Simulation summary

r²SCAN predicts that BaGa₆Ir [P4/mmm, no. 123] has a G of 37 GPa and an elastic modulus of 96 GPa.

r²SCAN gives Cd₂Ga₂Sr [I4/mmm, no. 139] a G of 33 GPa and an elastic modulus of 82 GPa.

r²SCAN predicts that Pd₉TaY₂ [P4/mmm, no. 123] has a G of 77 GPa and an elastic modulus of 198 GPa.

GGA-PBEsol predicts that O₉Sb₂SrTa₂ [Fmm2, no. 42] has a G of 63 GPa and an elastic modulus of 151 GPa.

r²SCAN predicts that Fe3Ge [Pm-3m] has a G of 74 GPa and an elastic modulus of 194 GPa.

r²SCAN gives Ba₂Bi₂O₅ [P2₁/c, no. 14] a G of 25 GPa and an elastic modulus of 64 GPa.

r²SCAN gives HfZr2N [Cmc21] a G of 78 GPa and an elastic modulus of 198 GPa.

r²SCAN gives CuGa₃Zr₂ [Cm, no. 8] a G of 76 GPa and an elastic modulus of 190 GPa.

r²SCAN predicts that CoLa₆Pb₂ [Fm3̄m, no. 225] has a G of 21 GPa and an elastic modulus of 54 GPa.

r2SCAN+rVV10 predicts that Cu3SiTe4 [I-42m] has a G of 22 GPa and an elastic modulus of 59 GPa.

r²SCAN gives As₃Cd₂NSn₂ [C2, no. 5] a G of 28 GPa and an elastic modulus of 73 GPa.

r²SCAN gives Ge₃Lu₅ [P6₃/mcm, no. 193] a G of 65 GPa and an elastic modulus of 155 GPa.

r²SCAN predicts that Sr3Cu2Sc2O5S2 [I4/mmm] has a G of 50 GPa and an elastic modulus of 128 GPa.

r2SCAN+rVV10 gives Ca3AlAs3 [Pnma] a G of 34 GPa and an elastic modulus of 85 GPa.

r²SCAN predicts that TeY₂Zn₂ [P6̄m2, no. 187] has a G of 37 GPa and an elastic modulus of 95 GPa.

r²SCAN predicts that N₈Sc₅Ti₃ [R3̄m, no. 166] has a G of 187 GPa and an elastic modulus of 447 GPa.